Calculated properties

a-InZnO (In:Zn = 1:2), O atom (of those within 4 Å) whose 1s level changes most at an O vacancy holding one H (charge -1; with two electrons trapped on metals) by LAK ΔSCF on r2SCAN geometries (remark: not checked against measurements; a learned potential made the glass; most sites may ionize in a larger cell; some sites include a lasting rearrangement of the glass; most sites are probably less stable than at charge +1) → 1σ scatter in ΔE_B(O 1s) over 24 sites 0.45 eV
amorphous Ga2O3 (a-Ga2O3), hydroxyl's O at interstitial H (charge -1; with two electrons trapped on metals) by r2SCAN ΔSCF (remark: a learned potential made the glass; some sites may ionize in a larger cell; most sites include a lasting rearrangement of the glass) → 1σ scatter in ΔE_B(O 1s) over 34 sites 0.53 eV